TlRhLu2 (P4/mmm)
functional: r2SCAN+rVV10
elongation of the equilibrium shape: 1
flatness of the equilibrium shape: 1.03
share of the equilibrium shape on its main form of face: 45 %
mean surface energy of the equilibrium shape: 1.30 J/m²
formation energy of a 5 nm particle: -0.483 eV per atom
sphericity of the equilibrium shape: 0.95